Q: What does DFT (PBEsol) give for the (100) surface of Sc5AlN6 (space group C2/m) (6.6 Å film)?
A: The E_surf is 1.23 J m⁻².

Task: estimate the PET-OMat-S (machine-learned potential) result for the (10-10) face of CoTe (cobalt monotelluride) (space group P63/mmc, no. 194) (10.0 Å film).
Answer: E_surf 0.52 J m⁻²

Q: What does DFT (PBE) give for the Ir4Pd(100) surface (space group C2/m, no. 12) (4.0 Å film)?
A: The E_surf is 2.58 J m⁻².

Q: What does SevenNet-l3i5 (machine-learned potential) give for the alpha-molybdenum digermanide(001) surface (12.8 Å film)?
A: The E_surf is 1.84 J m⁻².

Q: What does PET-OMat-S (machine-learned potential) give for the MoN2Ti(10-10) surface (space group P-3m1, no. 164) (4.9 Å film)?
A: The E_surf is 1.51 J m⁻².

Q: What does PET-MAD-S 1.6 (machine-learned potential) give for the (001) surface of TiMo (space group P21/m) (10.1 Å film)?
A: The E_surf is 2.65 J m⁻².

Q: What does SevenNet-0 (machine-learned potential) give for the alpha-quartz beryllium difluoride(0001) surface (8.7 Å film)?
A: The E_surf is 0.78 J m⁻².

Q: What does SevenNet-0 (machine-learned potential) give for the (110) face of NbP (niobium monophosphide) (space group I41md, no. 109) (7.0 Å film)?
A: The E_surf is 1.68 J m⁻².

Q: What does vdW-DF-cx give for the (100) surface of Co2ZrSi2 (space group I4/mmm) (7.4 Å film) (remark: doubtful: it includes the strain energy of another functional's geometry)?
A: The E_surf is 3.09 J m⁻².

Task: estimate the DFT (PBE) result for the C7Si(11-20) surface (space group P3m1, no. 156) (4.0 Å film) (remark: doubtful: it includes the strain energy of another functional's geometry).
Answer: E_surf 2.41 J m⁻²

Q: What does DFT (r2SCAN) give for the dhcp aluminium(0001) surface (11.8 Å film) (remark: doubtful: it includes the strain energy of another functional's geometry)?
A: The E_surf is 0.93 J m⁻².
When Al (Fm-3m) is measured, the mean surface energy is 0.98 J/m² (crystal-vapor).

Q: What does rigid-ion Morse (force field) give for the γ-lithium metaaluminate(001) surface (11.0 Å film)?
A: The E_surf is 2.00 J m⁻².

Q: What does EAM (force field) give for the TiW2(001) surface (space group C2/m, no. 12) (9.0 Å film)?
A: The E_surf is 1.99 J m⁻².

Task: estimate the DFT (PBEsol) result for the (001) face of Ba2TiO4 (dibarium titanate) (space group I4/mmm, no. 139) (13.5 Å film) (remark: doubtful: it includes the strain energy of another functional's geometry).
Answer: E_surf 0.43 J m⁻²

Task: estimate the EAM (force field) result for the Al2Cu(11-20) surface (space group P-3m1, no. 164) (5.7 Å film).
Answer: E_surf 1.26 J m⁻²

Q: What does AM05 give for the GaInSb2(010) surface (space group Cm, no. 8) (14.1 Å film) (remark: doubtful: it includes the strain energy of another functional's geometry)?
A: The E_surf is 0.41 J m⁻².

Q: What does r²SCAN+rVV10 give for the Al6CuNi2Pt(11-20) surface (space group P3m1, no. 156) (8.2 Å film) (remark: doubtful: it includes the strain energy of another functional's geometry)?
A: The E_surf is 1.80 J m⁻².

Task: estimate the rigid-ion Morse (force field) result for the O4SiSn(100) surface (space group P-421m, no. 113) (9.1 Å film).
Answer: E_surf 1.50 J m⁻²

Q: What does r²SCAN+D3(BJ) give for the (110) face of CeTe (cerium monotelluride) (space group Pm-3m, no. 221) (10.6 Å film) (remark: doubtful: it includes the strain energy of another functional's geometry)?
A: The E_surf is 0.44 J m⁻².

Task: estimate the DFT (r2SCAN) result for the Bi2Ca4O(100) surface (space group I4/mmm, no. 139) (4.7 Å film).
Answer: E_surf 0.75 J m⁻²

Task: estimate the DFT (PBEsol) result for the α-lithium gallium oxide(11-20) surface (7.2 Å film) (remark: doubtful: it includes the strain energy of another functional's geometry).
Answer: E_surf 1.91 J m⁻²

Task: estimate the SevenNet-l3i5 (machine-learned potential) result for the AsIn2Sb(100) surface (space group P-4m2, no. 115) (11.4 Å film).
Answer: E_surf 0.34 J m⁻²

Task: estimate the DFT-LDA result for the (110) surface of IrInBi (space group F-43m) (4.6 Å film).
Answer: E_surf 0.94 J m⁻²

Q: What does rev-vdW-DF2 give for the (110) surface of rock-salt TiN (space group Fm-3m) (8.9 Å film) (remark: doubtful: it includes the strain energy of another functional's geometry)?
A: The E_surf is 3.01 J m⁻².